orthorhombic K₃I₃F₁₀ (Cmmm, no. 65) by GGA-PBE → total magnetic moment per atom 0.00 Bohr magnetons per atom
monoclinic NaY₂InTe₄ (C2/m, no. 12) by HSEsol → total magnetic moment per atom 0.00 Bohr magnetons per atom
orthorhombic KMn₂AsS (Pnma, no. 62) by r²SCAN → total magnetic moment per atom 0.00 Bohr magnetons per atom
Na2LaAuO3 (P4/mmm) by r2SCAN+rVV10 → total magnetic moment per atom 0.00 Bohr magnetons per atom